DFT results

* Ba2NiRuTe6 in P-1: r2SCAN meta-GGA net magnetization 0.00 μB per atom
* NiPd6Tl in P4/mmm: r2SCAN meta-GGA (remark: the magnetic order is undecided) net magnetization 0.27 μB per atom
* IrWSe5 in P-1: r²SCAN+rVV10 net magnetization 0.00 μB per atom
* CuGe2O5 in C2/m: r2SCAN meta-GGA net magnetization 0.00 μB per atom